With HSE06 on r2SCAN geometries, we obtain for an O atom (bonded to 1 In, 1 Ga and 2 Zn; 2.65 Å from the defect) at an O vacancy with one H 4.2 Å away (charge -1; as H on metal; the missing O was bonded to 2 In, 1 Ga and 1 Zn; the metals nearest to the vacant site are In at 1.6 Å, In at 2.0 Å, Zn at 2.2 Å, Ga at 3.3 Å and Ga at 3.4 Å) in amorphous-phase InGaZnO4 (remark: such values missed their lab check; a learned potential made the glass; metals trap two of the electrons, and in HSE06 such forms are almost never as stable as charge +1; the sign means little, as η is near 1) a quadrupole coupling C_Q of ¹⁷O of 3.92 MHz.
With DFT (r2SCAN), we obtain for an O atom (bonded to 3 In at 2.03 to 2.12 Å) in amorphous In-Ga-Zn oxide (In:Ga:Zn = 3:2:1) (defect-free, quenched sample 6) (remark: such values missed their lab check; a learned potential made the glass; the sign means little, as η is near 1) a quadrupole coupling C_Q of ¹⁷O of 4.93 MHz and a field-gradient asymmetry η of 0.98.